When Al3Cu2Y [P6/mmm] is calculated with PET-OMat-S (machine-learned potential), the bulk modulus is 94 GPa.
When AlInN6Sc4 [C2/m] is calculated with GGA-PBEsol, the bulk modulus is 211 GPa.
We ran vdW-DF3-opt1 on HgMg3O4 [P-43m] and found that its bulk modulus is 113 GPa.
When CoLa3Sn [Pm-3m] is calculated with LDA, the bulk modulus is 57 GPa.
When La2O6SnTi [P2_1/c] is calculated with SevenNet-l3i5 (machine-learned potential), the bulk modulus is 123 GPa.
When Mg2P4SiSn [I-4] is calculated with rVV10, the bulk modulus is 63 GPa.
We ran PET-OMAD-S (machine-learned potential) on Mg2ScWO6 [R3] and found that its bulk modulus is 165 GPa.
We ran GGA-PBEsol on Cu2LiSi [Fm-3m] (external pressure of 5 GPa) and found that its bulk modulus is 141 GPa.
We ran PET-OMat-S (machine-learned potential) on HfMoS8Sn2 [C2/m] and found that its bulk modulus is 33 GPa.
When InN6Sc2Y3 [C2/m] is calculated with PET-MAD-S 1.6 (machine-learned potential), the bulk modulus is 167 GPa.
We ran SevenNet-l3i5 (machine-learned potential) on LaY2Tl3Se6 [C2/m] and found that its bulk modulus is 38 GPa.
When Ge8Pb3Si [P1] is calculated with PET-OMat-S (machine-learned potential), the bulk modulus is 47 GPa.
We ran PET-MAD-S 1.6+D3(BJ) (machine-learned potential) on Hf3S5Se [Cm] and found that its bulk modulus is 34 GPa.
We ran HISS on GaSiTaZn [I-4m2] and found that its bulk modulus is 156 GPa.
We ran HSE06+D3(BJ) on HfSe4V [P2/m] and found that its bulk modulus is 45 GPa.
When LiVSe3 [Cm] is calculated with PET-MAD-S 1.6 (machine-learned potential), the bulk modulus is 17 GPa.
When Ni3YZn2 [P6/mmm] is calculated with MACE-MPA-0 (machine-learned potential), the bulk modulus is 106 GPa.
We ran r²SCAN on Au3InPd2 [P-6m2] and found that its bulk modulus is 139 GPa.
When Ir2NiGa [P4/mmm] is calculated with HSE, the bulk modulus is 280 GPa.
We ran GGA-PBEsol on MoSi6Ta2 [C222] and found that its bulk modulus is 203 GPa.
When Mg4Pb2SSe5 [C2/m] is calculated with GGA-PBEsol, the bulk modulus is 62 GPa.
We ran r²SCAN on FrCsBr2Cl2 [P-1] and found that its bulk modulus is 9 GPa.
We ran GGA-PBEsol on N4Si2SrZn [I-4] and found that its bulk modulus is 149 GPa.
We ran GGA-PBEsol on AgAs4BaLi3Sr3 [Cm] and found that its bulk modulus is 45 GPa.